Simulation summary

r2SCAN meta-GGA predicts that B2 LuZn (Pm-3m) has an electron-phonon coupling constant λ of 0.380 and an electrons' mean free path at 300 K of 5.643 nm.
r2SCAN meta-GGA gives V4CN (C2/m) an electron-phonon coupling constant λ of 0.344 and an electrons' mean free path at 300 K of 5.819 nm.
r2SCAN meta-GGA gives TiPtPd$_{2}$ (Cmcm) (keeping the TiPtNi$_{2}$ lattice) an electron-phonon coupling constant λ of 0.203 and an electrons' mean free path at 300 K of 43.22 nm.
When unstrained Cu (Fm-3m) is measured, the electron–phonon coupling constant is 0.08 (femtosecond pump-probe reflectivity). r2SCAN meta-GGA predicts that Cu (Fm-3m) (+1.8% shear strain between [001] and [110]) has an electron-phonon coupling constant λ of 0.127 and an electrons' mean free path at 300 K of 40.41 nm.
r2SCAN meta-GGA predicts that orthorhombic Ti$_{3}$Sn has an electron-phonon coupling constant λ of 0.473 and an electrons' mean free path at 300 K of 2.383 nm.
DFT (PBEsol) predicts that HfVW$_{2}$ (Cmmm) (keeping the NbVW$_{2}$ lattice) has an electron-phonon coupling constant λ of 0.719 and an electrons' mean free path at 300 K of 5.324 nm.
As measured, unstrained TaC (Fm-3m) has an electron–phonon coupling constant of 0.62. r2SCAN meta-GGA gives rock-salt TaC (Fm-3m) (-0.8% biaxial strain in the (110) plane) (remark: doubtful) an electron-phonon coupling constant λ of 0.944 and an electrons' mean free path at 300 K of 3.839 nm.
DFT (PBEsol) predicts that PdSn (P2$_{1}$3) has an electron-phonon coupling constant λ of 0.267 and an electrons' mean free path at 300 K of 6.971 nm.
r2SCAN meta-GGA predicts that Sr$_{2}$NiSi$_{3}$ (Pmm2) has an electron-phonon coupling constant λ of 0.263 and an electrons' mean free path at 300 K of 8.467 nm.
r2SCAN meta-GGA predicts that SrZn$_{2}$ (Cmmm) (remark: doubtful: the cell's symmetry or starting geometry may have kept it from a lower structure) has an electron-phonon coupling constant λ of 0.530 and an electrons' mean free path at 300 K of 6.405 nm.
r2SCAN meta-GGA predicts that MgLa$_{3}$O (Pm$\bar{3}$m) has an electron-phonon coupling constant λ of 0.444 and an electrons' mean free path at 300 K of 5.322 nm.
r2SCAN meta-GGA predicts that Hf3NbN4 (Pmm2) (remark: doubtful) has an electron-phonon coupling constant λ of 1.224 and an electrons' mean free path at 300 K of 1.488 nm.
r2SCAN meta-GGA predicts that La$_{2}$PtCuZn$_{4}$ (Amm2) has an electron-phonon coupling constant λ of 0.509 and an electrons' mean free path at 300 K of 4.338 nm.
r2SCAN meta-GGA predicts that Sr$_{2}$Pt$_{2}$Cd (Immm) has an electron-phonon coupling constant λ of 0.286 and an electrons' mean free path at 300 K of 12.04 nm.
r2SCAN meta-GGA predicts that Ta$_{2}$VCN$_{2}$ (Cm) has an electron-phonon coupling constant λ of 0.434 and an electrons' mean free path at 300 K of 3.560 nm.
DFT (PBEsol) gives Sc$_{4}$Sb$_{3}$Se (Pm$\bar{3}$m) (keeping the Sc$_{4}$As$_{3}$Se lattice) an electron-phonon coupling constant λ of 0.212 and an electrons' mean free path at 300 K of 12.96 nm.